Calculated properties

NbO4V (space group Cmmm, No. 65); r²SCAN; longest distance from Nb to its first shell of neighbours 2.012 Å
ordered W0.5Mo0.5N (space group Amm2, No. 38); PBEsol; density of states within about 0.4 eV of the Fermi level 0.507 states/eV per atom